a 6-atom Rh cluster on bare monoclinic WO3(001), lowest form found, unreacted with the surface by r2SCAN+rVV10 (remark: this method missed its lab check; may include a change of the surface itself; the program warned about an electronic state) => energy required to detach a single atom from the cluster onto the bare surface as an isolated adatom 0.91 eV
Sb_n cluster (n = 3) on silylated α-cristobalite SiO2(101) (OSiMe3 coverage 2.4 nm⁻², OH coverage 2.4 nm⁻²), lowest total energy among the structures sampled, no cluster-surface reaction by GGA-PBEsol (remark: the same calculation in r2SCAN+rVV10 missed its lab check; an atom lies within the surface; may include a change of the surface itself; includes the cost of raising sunken adatoms to the surface; the flat form isn't level) => energy required to detach a single atom from the cluster onto the bare surface as an isolated adatom 2.63 eV
Sb_5 cluster on W(110) with a 1/2 ML (2×1) O overlayer in threefold hollows, lowest total energy among the structures sampled, no cluster-surface reaction by GGA-PBEsol (remark: the same calculation in r2SCAN+rVV10 missed its lab check; a larger cell may hold a lower, longer shape; the flat form isn't level) => energy required to detach a single atom from the cluster onto the bare surface as an isolated adatom -0.08 eV
Re_4 on hydroxylated α-Al2O3(0001) (15.3 bridging OH nm⁻²), lowest total energy among the structures sampled, no cluster-surface reaction by rev-vdW-DF2 (remark: the same calculation in r2SCAN+rVV10 missed its lab check; may include a change of the surface itself) => energy required to detach a single atom from the cluster onto the bare surface as an isolated adatom 5.10 eV